Simulation summary

compound	symmetry	system	experiment	method	remark	result
hexagonal CInTiZr	P-6m2, #187	neutral titanium interstitial, 32-atom cell, chemical potentials of the pure elements	-	PBE	doubtful: it includes the strain energy of another functional's geometry	E_f 4.87 eV
W2Mo	-	(001) film, about 14 Å thick	-	PBEsol	-	electron work function 4.24 eV
rhombohedral C3NTi4	R-3m, #166	neutral vacant nitrogen site, 32-atom cell, chemical potentials of the pure elements	-	r²SCAN	doubtful: it includes the strain energy of another functional's geometry	E_f 3.19 eV
orthorhombic Si4TaTi	Amm2, #38	neutral antisite tantalum on the titanium sublattice, 30-atom cell, chemical potentials of the pure elements	-	PBEsol	-	E_f 1.02 eV
orthorhombic Co2GeNi2Si7	Fmm2, #42	copper-on-silicon substitution (site 1 of 5), substitution level 1/14	-	r²SCAN	-	electronic DOS in a window of about ±0.4 eV centered on the Fermi energy 0.279 states/eV per atom
monoclinic HfO2	P21/c	(010) surface, 7.7 Å film	HfO2 (phase not stated): electron affinity 2.7 eV	PBEsol	-	electron affinity χ 1.58 eV
orthorhombic CGeSi2(100) slab	Pmn2_1, #31	10.0 Å slab	-	optB88-vdW	-	calculated bandgap energy 0.39 eV
AuCu	-	thin film exposing the (110) face, slab thickness of about 10 Å	-	PBEsol	doubtful	electronic DOS in a window of about ±0.2 eV centered on the Fermi energy 0.368 states/eV per atom